First-principles data

With r2SCAN+rVV10, we obtain for the reaction HfCp(NMe2)3 → C11H22HfN3* + H* (by C-H scission; HfCp(NMe2)3 = (cyclopentadienyl)tris(dimethylamido)hafnium) at a full inhibitor layer of methanethiol (bound by MeSH → CH3S* + ½ H2; 6.3 per nm²) on clean Ru(0001) surface (cell footprint 1.57 nm²) (remark: an unconfirmed saddle; the inhibitors move aside, over an unknown barrier) an atoms-in-molecules (AIM) charge of the reacting Ru atom at the transition state of 0.06 e, an atoms-in-molecules (AIM) charge of the reacting C atom at the transition state of 0.45 e and an atoms-in-molecules (AIM) charge of the reacting H atom at the transition state of -0.18 e.